DFT results

We ran HSE06 ΔSCF on r²SCAN geometries on an O atom (neighbours Ga at 1.82 Å (which has 3 O), Ga at 1.89 Å (4 O), In at 2.22 Å (5 O); 2.98 Å from the defect) at an O vacancy (charge +2; the missing O was bonded to 1 Ga and 2 Zn; nearest metals Ga at 2.5 Å, Zn at 2.8 Å, Zn at 2.9 Å, In at 3.0 Å and Ga at 3.7 Å) in low-density amorphous structure of InGaZnO4 at 4.75 grams per cubic centimetre (remark: not checked against measurements; a learned potential made the glass; without the cell's charged background, about 0.2 eV higher per unit of positive charge) and found that its ΔBE(O 1s) relative to the O mean in the defect-free film is 1.13 eV.